DFT results

bixbyite In2O3, ruthenium replacing indium (Ru_In), charge +1, spin 1, on the In site with 6 O at a mean 2.18 Å, about Ci symmetry, nucleus: In with 6 O at 2.12 to 2.22 Å, 3.83 Å from the atom with the most spin, mean of 2 alike
functional: HSE
remark: the isotropic part lacks core polarization
¹¹⁵In isotropic hyperfine constant: 3.86 MHz
axial component of the ¹¹⁵In hyperfine tensor, (A∥ − a_iso)/2: 0.41 MHz